Simulation summary

Compound; Symmetry; System; Theory; Remark; Result
adsorbed Al(CH₃)₃ on Cu(111); -; -; detailed balance with unit sticking on r2SCAN+rVV10//rev-vdW-DF2; the same calculation in rev-vdW-DF2 missed its lab check on binding energies; "log10 of the desorption rate constant in s⁻¹ at 200 °C 5.1; log10 of the desorption rate constant in s⁻¹ at 300 °C 7.1; log10 of the desorption rate constant in s⁻¹ at 400 °C 8.4"
Σ99 (771)[1-10] symmetric tilt grain boundary in fcc Al; -; -; r2SCAN; -; minimum Al–Al separation 2.59 Å
non-crystalline InGaZnO₄ formed by cooling at 3 kelvin per picosecond; -; "In atom (bonded to 5 O; to 6 O without the defect; 2.06 Å from the defect) at an O vacancy (charge 0; the missing O was bonded to 3 In; nearest metals In at 1.7 Å, In at 2.1 Å, In at 2.4 Å, Ga at 2.9 Å and Ga at 3.5 Å)"; r2SCAN; "such values missed their lab check, which had only other elements; a learned potential made the glass"; "¹¹⁵In quadrupolar coupling constant C_Q -110 MHz; EFG tensor asymmetry 0.74"
β-trisilicon tetranitride; -; vacant N site adjacent to N-site O (Va_{N}–O_{N}), most stable configuration of each charge state; r2SCAN; "the pair may not be bound; not checked against measurements"; "relaxation volume ΔV_rel of the +2 charge state, Fermi energy at the valence band edge -2.0 Å3; ΔV_rel (q = +2, E_F = E_C) 2.6 Å3; change in formation energy per unit tensile biaxial strain in the (001) plane for charge state +2 with the Fermi level at the valence band maximum -101 meV/%; dE_f/dε for uniaxial stress ∥ [100] (ε > 0 in tension, q = +2, E_F = E_VBM, min. over orientations) -99 meV/%; max ∂E_form/∂ε for [100] uniaxial stress, tension positive, maximum taken over orientations, charge state q = +2, ε_F = VBM 61 meV/%"
alpha-quartz SiO2; P3221; Zr on Si's site, charge -1, spin 1/2, about C2 symmetry, nucleus: O with 1 Si at 1.58 Å and 1 Zr at 2.02 Å, 2.02 Å from the atom with the most spin, mean of 2 alike; DD-PBE0 on HSE06 geometries; a lower, rearranged state exists; "¹⁷O Fermi contact term 1.23 MHz; ¹⁷O axial hyperfine parameter b with A∥ = a + 2b -4.02 MHz; ¹⁷O quadrupole coupling constant -2.67 MHz; net spin within the atom's Voronoi cell 0.047 electrons"
Ru; P63/mmc; free-standing 1.76 nm thick (11-20) film, 13 atomic layers, 300 K, current along [1-100]; PBEsol on rescaled r2SCAN geometries; "not checked against measurements; functionals differ widely on its moments"; "ballistic conductance normalised to width 16.9 G₀/nm; ballistic conductance normalised to cross-sectional area 0.749 ×10¹⁵ S/m²; ballistic G/A as a fraction of the bulk value 0.528; conductivity normalised by its bulk value at the same constant τ 0.237"
amorphous HfO₂ with 6.7 OH/nm²; -; "bis(ethylcyclopentadienyl)ruthenium adsorbed on a full inhibitor layer of trimethoxy(propyl)silane (bound by Si(nPr)(OMe)3 + H* → SiC5H13O2* + CH4O; 2.5 per nm²), less one molecule per cell,, A = 1.19 nm² per cell"; transition-state theory on HSE06-D3(BJ)//r2SCAN+rVV10; "not checked against measurements; one patch of a glass that a learned potential made; with estimated vibrations"; "molecular desorption activation energy from the local Arrhenius slope at 250 °C 1.01 eV; log10(k_des/s⁻¹) for molecular desorption at 150 °C 6.2; log10(k_des/s⁻¹) for molecular desorption at 250 °C 8.5; log10(k_des/s⁻¹) for molecular desorption at 350 °C 10.0"
ferroelectric Pca2_1 HfO₂(111) film sandwiched between Mo-terminated MoN(0001) electrodes under short-circuit conditions; -; 6-cation-layer film, MoN (NiAs structure) strained to the film lattice, abrupt monodomain model, polarization referenced to the cubic fluorite phase and pointing from the first layer to the last; r2SCAN+rVV10; "not checked against measurements; the electrode is strained by up to 5.9%"; "DOS at the Fermi level in cation layer 1 0.048 per eV per cation; DOS at the Fermi level in cation layer 2 0.0025 per eV per cation; DOS at the Fermi level in cation layer 3 0.00015 per eV per cation; DOS at the Fermi level in cation layer 4 0.00030 per eV per cation; DOS at the Fermi level in cation layer 5 0.0061 per eV per cation; DOS at the Fermi level in cation layer 6 0.13 per eV per cation"
Sn_4/graphene; -; putative global minimum, unreacted with the surface; PBEsol; the same calculation in r2SCAN+rVV10 missed its lab check; "energy per atom to break the cluster up completely into isolated adatoms on the surface 2.11 eV; reaction energy for cluster(N) → cluster(N−1) + isolated adatom, all adsorbed 3.50 eV; energy cost of dividing into two surface-bound clusters with 2 and 2 atoms 4.26 eV"
[Ni(C₂H₄O₇P₂)(H₂O)₄]2- (solvent: water); -; "octahedral, triplet, ligand bound by 2 phosphoryl O, protonated at alcohol O; ligand, in any protonation state: 1-hydroxyethane-1,1-diphosphonate"; ωB97M-V/SMD//B3LYP-D4 with no outer waters; -; "orbital energy of the HOMO -9.057 eV; LUMO level (possibly a diffuse orbital) 0.748 eV; continuum solvation energy -997.8 kJ/mol; dipole moment μ about the centre of mass 23.71 D"
gaseous GaMe(OiPr)⁻; -; singlet, anion of: isopropoxo(methyl)gallium; ωB97X-D3(BJ); -; "Hirshfeld atomic charge of Ga -0.11 e; charge on the methyl ligand from Hirshfeld population analysis -0.38 e; total Hirshfeld charge of the OCH(CH₃)₂ fragment -0.51 e"
polar orthorhombic (Pca21) ZrO2 with Ga on 6.25% of the cation sites and compensating vacancies on 1.56% of the O sites; -; (001) film at +3% biaxial strain, one quasi-random Zr30Ga2O63 cell, single domain, axis 1 the long one and 3 along the polarization as counted from fluorite; r2SCAN+rVV10; the polar phase is strongly distorted; "clamped-ion piezoelectric stress constant e33 0.49 C m⁻²; e33^int -2.63 C m⁻²; clamped-ion elastic constant C33 394 GPa"
MIM structure with a monoclinic HfO₂(010) dielectric, TiN(001) electrodes and 3.7 × 10¹⁴ cm⁻² of excess O; -; "O atom (bonded to 3 Hf at 2.00 to 2.18 Å; 4.3 Å into the monoclinic HfO2(010) from the electrode's outer plane) in a stack"; LAK ΔSCF on r2SCAN geometries; "atoms' shifts narrowly missed their lab check; one small model of the interface; the oxide's binding energies are probably too high"; E_B(O 1s) relative to E_F, calibrated to one measured peak 530.58 eV
a regular Al-O bond near the interface of amorphous Al2O3 on amorphous InGaZnO4; -; 0.3 Å into the amorphous InGaZnO4 from interface 1, total charge 0, reaction: among the atoms of Al-O + H2, a step that breaks In-O, Zn-O, Zn-O and H-H and forms Zn-O, Zn-H, Zn-O and O-H; HSE06; "one path at one site in one model; not checked against measurements"; energy of the final state relative to the initial state 0.82 eV
gas-phase reaction TeH(nPr) → TeH2 + propene; -; -; transition-state theory on r2SCAN-D4//PBE0-D3(BJ); not checked against measurements; "log10 k∞ (s⁻¹) at 200 °C -6.4; log10 k∞ (s⁻¹) at 300 °C -2.8; log10 k∞ (s⁻¹) at 400 °C -0.2"
amorphous SiBCN with 8% H (modelled as Si28B24N54C8H10); -; reaction Si-C + NH3 → Si-NH2 + H-C of one molecule with one Si-C bond, at one 1.93 Å bond picked for a low transition state, with the attacked Si bonded to 3 N and 1 C, and the leaving C to 2 B and 2 Si at angles of 95°, 112° and 129° to the bond, in the product; r2SCAN+rVV10; the glass is a bond-switching model; "distance between the attacked Si and the leaving C 3.06 Å; Si–N distance (attacked atom to the molecule's N) 1.72 Å; distance d(N–H) between the molecule's N and the H being transferred 2.15 Å; d(C_leaving–H_transferred) 1.09 Å"
clean Mo(110); -; ordered monolayer of the carboxylic acid C5H10O2 (R-COOH → RCOO* + ½ H2, R = butyl), 4.09 × 10¹⁴ molecules/cm², 2 per cell; r2SCAN+rVV10 on rev-vdW-DF2 geometries; "this kind of calculation missed its lab check; such changes were mostly too negative; a carboxylate has bent over, and binds through its carbon too"; change in work function after coating (Δφ) -0.84 eV
a free-standing (110) film of 6 cation layers cut from tetragonal (P42/nmc) ZrO2; -; indexed on a 3.6 × 3.6 × 5.2 Å cell, with 2 × (O added as a peroxide) on each face per 26 Å² cell; r2SCAN+rVV10; "not checked against measurements; the k-mesh can miss a band edge"; E_vac − E_CBM(bulk) averaged over both faces 3.85 eV
amorphous oxide with a metal composition of In:Ga:Zn = 2:1:3; -; O atom (bonded to 2 Ga and 1 Zn at 1.84 to 2.05 Å), pristine structure from quench run 2; r2SCAN with semicore states; "such values missed their lab check; a learned potential made the glass"; ¹⁷O quadrupole coupling constant (C_Q) -4.29 MHz
WZ GaN(0001) between W-terminated WN(0001) plates with no voltage across them; -; 8 cation planes thick, NiAs-type WN strained to fit the film, single domain, at the interface that the polarization points toward; r2SCAN+rVV10; "not checked against measurements; an interface reacted; the film reconstructed here"; "distance between the film's outermost cation plane and the first electrode plane 2.48 Å; buckling Δz of the first electrode plane 0.06 Å; Bader charge per unit area of the electrode half nearer the interface 8.78 e/nm²; average atoms-in-molecules (AIM) charge q(N) of the film's outermost nitrogen -1.47 e; largest outward offset of the film's N from its terminal cation layer 1.13 Å"
butanal adsorbed on TiN(111), with a full layer of O in the places of the next N; -; coverage 1.08 × 10¹⁴ cm⁻², molecular state; r2SCAN+rVV10; "not checked against measurements; an idealized termination; a bond of the surface opens"; adsorption energy, defined as E(adsorbate/surface) − E(surface) − E(free adsorbate) -0.80 eV
pristine RuAl(110); -; intact adsorbed SiF2, surface concentration Γ = 1.00 nm⁻²; r2SCAN on r2SCAN+rVV10 geometries; -; work function Φ of the adsorbate/substrate system 5.39 eV
the gas-phase dissociative ionization e⁻ + ScCl3(OMe2) → ScCl2(OMe2)⁺ + Cl + 2 e⁻; -; -; B2GP-PLYP-D3(BJ)//ωB97X-D3(BJ); not checked against measurements; reaction threshold energy from thermochemistry at 0 K 11.23 eV
bare C54-TiSi2(001); -; "reaction Ru(EtCp)(NC4H4) → C11H12NRu* + H* (by C-H scission; Ru(EtCp)(NC4H4) = (ethylcyclopentadienyl)(pyrrolyl)ruthenium), 1.57 nm² cell, gas at 10 Pa"; transition-state theory on rev-vdW-DF2//r2SCAN+rVV10; "this method missed its lab check on sticking probabilities; assumes that the H is carried off; its electronic state is in doubt; other bonds change too; the adsorbed molecule has a nearly broken bond; the slab has a lower form"; "log10 of the site-normalised net rate (s⁻¹) at 150 °C, parallel reactions not considered 3.5; log10 of the site-normalised net rate (s⁻¹) at 250 °C, parallel reactions not considered 4.1; log10 of the site-normalised net rate (s⁻¹) at 350 °C, parallel reactions not considered 4.1; log10 of the site-normalised net rate (s⁻¹) at 450 °C, parallel reactions not considered 4.1"
amorphous Ga-Zn oxide (Ga:Zn = 5:1); -; "O atom (bonded to 2 Ga and 1 Zn; 3.96 Å from the defect) at interstitial H (charge -1; as a hydroxyl; nearest metals Zn at 2.4 Å, Ga at 2.4 Å, Ga at 2.9 Å, Ga at 3.1 Å and Ga at 3.6 Å)"; r2SCAN; "such values missed their lab check; a learned potential made the glass; metals trap two of the electrons, and in HSE06 such forms are almost never as stable as charge +1; includes a lasting rearrangement of the glass"; "¹⁷O quadrupole coupling constant (C_Q) 5.00 MHz; EFG tensor asymmetry 0.84"
nitrided SiO2 on Si0.75Ge0.25(110) strained to Si; -; "Ge atom (bonded to 3 Si at 2.37 to 2.40 Å and 1 Ge at 2.44 Å; 2.6 Å into the Si0.75Ge0.25 from the interface) in a stack"; HSE06; one small model of the interface; ground-state IAO charge of Ge -0.07 e
*CH₂CH → *CH₂C + *H on the Ni/Si-terminated NiSi(111) facet; -; -; RPBE//rev-vdW-DF2; not checked against measurements; reaction energy with each species adsorbed separately 0.52 eV
gas-phase dissociative electron attachment e⁻ + MoCp(allyl)(CO)2 → MoCp(allyl)(CO)⁻ + CO; -; -; ωB97M-V//ωB97X-D3(BJ); not checked against measurements; reaction threshold energy from thermochemistry at 0 K 0.65 eV
free-standing (10-11) film of 8 cation layers cut from hexagonal (P-3m1) La2O3; -; orientation given in the axes of a 3.9 × 3.9 × 6.1 Å cell, both faces clean; r2SCAN+rVV10; not checked against measurements; "⟨d_M–O⟩ for surface μ_3-O 2.34 Å; average net atomic charge (Bader) of surface oxygen with 3 cation neighbors -1.35 e; ⟨d_M–O⟩ for surface μ_4-O 2.42 Å; average net atomic charge (Bader) of surface oxygen with 4 cation neighbors -1.34 e"